r²SCAN+rVV10 predicts that MoCl5 adsorbed on a full inhibitor layer of bis(dimethylamino)dimethylsilane (bound by SiMe2(NMe2)2 → SiC6H17N2* + ½ H2; 0.7 per nm²) on bare Co(0001) (1.47 nm² cell) (remark: not checked against measurements; the inhibitors move aside, over an unknown barrier) has a molecular adsorption energy (negative if bound) of -4.81 eV.

rev-vdW-DF2//r²SCAN+rVV10 predicts that (cyclopentadienyl)tris(dimethylamido)hafnium adsorbed on a full inhibitor layer of butylamine (bound by BuNH2 → C4H10N* + ½ H2; 2.5 per nm²) on clean Ru(0001) surface (1.57 nm² of surface per supercell) (remark: not checked against measurements) has a molecular adsorption energy (negative if bound) of -0.73 eV.

HSE06-D3(BJ)//r²SCAN+rVV10 predicts that Hf(NO3)4 adsorbed on a full inhibitor layer of bis(dimethylamino)dimethylsilane (bound by SiMe2(NMe2)2 + H* → SiC4H12N* + C2H7N; 2.1 per nm²), less one molecule per cell, on amorphous SiO₂ surface with an OH density of 4.1 nm⁻² (1.45 nm² of surface per supercell) (remark: not checked against measurements; one patch of a glass that a learned potential made; the reference layer relaxed to a lower form; the slab has a lower form) has a molecular adsorption energy (negative if bound) of -0.81 eV.

rev-vdW-DF2//r²SCAN+rVV10 gives tetrakis(dimethylamido)hafnium adsorbed on a full inhibitor layer of acetic acid (bound by AcOH → C2H3O2* + ½ H2; 5.6 per nm²) on pristine (100) surface of TiN (1.78 nm² of surface per supercell) (remark: not checked against measurements; its electronic state is in doubt) a molecular adsorption energy (negative if bound) of -0.42 eV.

RPBE//r²SCAN+rVV10 predicts that N,N-dimethylaniline adsorbed on bare Cu(111) (0.88 nm² cell) (remark: not checked against measurements) has a molecular adsorption energy (negative if bound) of 0.80 eV.

rev-vdW-DF2//r²SCAN+rVV10 gives (cyclopentadienyl)tris(dimethylamido)hafnium adsorbed on a full inhibitor layer of butylphosphonic acid (bound by BuPO3H2 → PC4H10O3* + ½ H2; 5.4 per nm²), less one molecule per cell, on clean W(110) surface (1.48 nm² of surface per supercell) (remark: not checked against measurements; the reference layer relaxed to a lower form) a molecular adsorption energy (negative if bound) of -0.50 eV.

HSE06-D3(BJ)//r²SCAN+rVV10 predicts that MoCl5 adsorbed on a full inhibitor layer of aniline (bound by aniline + OH* → C6H6N* + H2O; 3.9 per nm²), less one molecule per cell, on amorphous Ta₂O₅ surface with an OH density of 4.7 nm⁻² (1.27 nm² of surface per supercell) (remark: not checked against measurements; one patch of a glass that a learned potential made; the adsorbed precursor is ionized, so this holds only at about one per cell; the slab has a lower form) has a molecular adsorption energy (negative if bound) of -1.30 eV.

ωB97M-V//r²SCAN+rVV10 gives bis(tert-butylimido)bis(dimethylamido)molybdenum adsorbed on a full inhibitor layer of ethanol (bound by EtOH + OH* → C2H5O* + H2O; 5.4 per nm²) on amorphous Al₂O₃ surface with an OH density of 7.2 nm⁻² (1.11 nm² of surface per supercell) (remark: not checked against measurements; crowded by its periodic images; one patch of a glass that a learned potential made; the slab has a lower form) a molecular adsorption energy (negative if bound) of -0.96 eV.

ωB97M-V//r²SCAN+rVV10 gives HfCl4 adsorbed on a full inhibitor layer of trichloro(propyl)silane (bound by Si(nPr)Cl3 + H* → SiC3H7Cl2* + HCl; 2.6 per nm²) on a-Si₃N₄ with 4.3 NH₂/nm² and 4.3 NH/nm² (1.16 nm² of surface per supercell) (remark: not checked against measurements; one patch of a glass that a learned potential made; the slab has a lower form) a molecular adsorption energy (negative if bound) of -0.78 eV.

rev-vdW-DF2//r²SCAN+rVV10 gives HfCl4 adsorbed on a full inhibitor layer of bis(dimethylamino)dimethylsilane (bound by SiMe2(NMe2)2 + H* → SiC4H12N* + C2H7N; 2.3 per nm²) on hydroxylated monoclinic ZrO₂(1̄11) facet bearing 4.5 bridging OH groups per square nanometer (1.33 nm² of surface per supercell) (remark: not checked against measurements; the reference layer relaxed to a lower form) a molecular adsorption energy (negative if bound) of -0.31 eV.

optB88-vdW//r²SCAN+rVV10 gives tricarbonyl(2,3-dimethylbutadiene)ruthenium adsorbed on Si(100)-(2×1), with one H on each dimer atom (1.18 nm² cell) (remark: not checked against measurements) a molecular adsorption energy (negative if bound) of -0.73 eV.

r²SCAN+rVV10 gives tricarbonyl(trimethylenemethane)ruthenium adsorbed on a full inhibitor layer of trimethoxy(propyl)silane (bound by Si(nPr)(OMe)3 + H* → SiC5H13O2* + CH4O; 2.0 per nm²) on amorphous WO3 with 4.1 OH per nm² (a model of tungsten's native oxide) (1.46 nm² cell) (remark: not checked against measurements; one patch of a glass that a learned potential made) a molecular adsorption energy (negative if bound) of -0.55 eV.

optB88-vdW//r²SCAN+rVV10 predicts that bis(ethylcyclopentadienyl)ruthenium adsorbed on a full inhibitor layer of acetic acid (bound by AcOH + OH* → C2H3O2* + H2O; 4.1 per nm²), less one molecule per cell, on amorphous TiO₂ surface with an OH density of 4.1 nm⁻² (1.46 nm² of surface per supercell) (remark: not checked against measurements; one patch of a glass that a learned potential made) has a molecular adsorption energy (negative if bound) of -1.39 eV.

HSE06-D3(BJ)//r²SCAN+rVV10 gives tetrakis(dimethylamido)hafnium adsorbed on a full inhibitor layer of trimethoxy(propyl)silane (bound by Si(nPr)(OMe)3 + H* → SiC5H13O2* + CH4O; 2.5 per nm²), less one molecule per cell, on amorphous HfO₂ surface with an OH density of 6.7 nm⁻² (1.19 nm² of surface per supercell) (remark: not checked against measurements; one patch of a glass that a learned potential made) a molecular adsorption energy (negative if bound) of -1.02 eV.

HSE06-D3(BJ)//r²SCAN+rVV10 predicts that Si2H6 adsorbed on H-terminated Si₀.₅Ge₀.₅(100)-(2×1) (one H per dimer atom) (1.22 nm² of surface per supercell) (remark: not checked against measurements; one random arrangement of the alloy) has a molecular adsorption energy (negative if bound) of -0.55 eV.

r²SCAN+rVV10 gives tricarbonyl(cycloheptatriene)molybdenum adsorbed on a full inhibitor layer of butanal (bound by butanal → C4H7O* + ½ H2; 5.9 per nm²) on bare Mo(110) (1.54 nm² cell) (remark: not checked against measurements) a molecular adsorption energy (negative if bound) of -0.59 eV.

rev-vdW-DF2//r²SCAN+rVV10 predicts that H2O adsorbed on a full inhibitor layer of (dimethylamino)trimethylsilane (bound by SiMe3(NMe2) + H* → SiC3H9* + C2H7N; 2.8 per nm²) on Cu₂O(100) with 5.6 bridging OH/nm² (model of native copper oxide) (1.43 nm² of surface per supercell) (remark: r2SCAN+rVV10 missed its lab check on layers' densities and losses) has a molecular adsorption energy (negative if bound) of -0.11 eV.

HSE06-D3(BJ)//r²SCAN+rVV10 gives tetraisopropoxohafnium adsorbed on amorphous MoO3 with 4.1 OH per nm² (a model of molybdenum's native oxide) (1.46 nm² cell) (remark: not checked against measurements; includes a rearrangement of the surface; one patch of a glass that a learned potential made) a molecular adsorption energy (negative if bound) of -1.85 eV.